Computed values

[r²SCAN] TbFe2Si2 (I4/mmm, tetragonal), no spin: density = 7.35 g/cm³, states at Fermi level = 0.68 per eV per atom
[our DFT code (PBEsol)] Si: silicon with 1 C, 1 O and 2 Si added, structure ed0d9a: energy from the start = 0.84 eV
[DD-RSH-CAM with spin-orbit coupling] Hg2GeO4 (Fddd): calculated excess of the least direct gap over the band gap by DD-RSH-CAM = 0.25 eV
[r²SCAN] NaAu4Pb (F-43m, cubic): volume = 20.8 Å³ per atom
[GGA-PBE] SrTh2Au2Si4 (P-6m2): energy of formation = -0.73 eV per atom
[r2SCAN+rVV10] TlInCl6 (P312, trigonal): density = 4.07 g/cm³, energy above competing phases = 4 meV/atom, cohesive energy = 2.80 eV/atom
[r2SCAN+rVV10] SrAlGeH (R-3m, rhombohedral), (0001) face: ionization potential = 2.91 eV
[GGA-PBE] ZrNi4Ir (F-43m, cubic): density = 11.13 g/cm³, energy above competing phases = 2 meV/atom, cohesive energy = 5.81 eV/atom, states at Fermi level = 0.89 per eV per atom
[VASP (PBEsol)] Σ5(310) grain boundary in iridium with segregated yttrium: boundary energy = -0.125 J/m², segregation energy = -2.87 eV per solute, embrittling potency = 0.179 eV per solute, segregation energy of the least bound solute = -2.87 eV
[GGA-PBE] PdB (P6_3/mmc, hexagonal): density = 8.93 g/cm³, cohesive energy = 5.03 eV/atom, states at Fermi level = 0.33 per eV per atom
[r2SCAN+rVV10] La5Sb3Br (P6_3/mcm, hexagonal), (0001) face: surface energy = 0.94 J/m²
[r2SCAN+rVV10] LiSbF6 (lithium hexafluoroantimonate) (R-3, rhombohedral): net moment = 0.00 μB per atom
[HSE (33% exact exchange) defect energies with PBEsol corrections in mass action] GaAs, doped with 10^19 cm⁻³ Zn, grown at 850 °C with anion share 0.5 and 10^−1 bar of hydrogen, annealed at 450 °C: log10 of the holes per cm³ = 19.00
[r²SCAN] CaZnSi (P6_3/mmc, hexagonal), (10-13) face: surface energy = 1.11 J/m²
[HSE06] CsBaInSe3 (Cmcm, orthorhombic): calculated least direct gap = 2.00 eV
[our DFT code (r2SCAN, Freysoldt)] threefold F in HfO2, 3 nm on 1.6 nm of SiO2 with a dipole of −0.2 V: binding energy = 0.000 eV, log10 of the threshold drift in mV = -0.268, log10 of the gate leakage in A/cm² = -4.70, log10 of the telegraph noise in µV = 2.27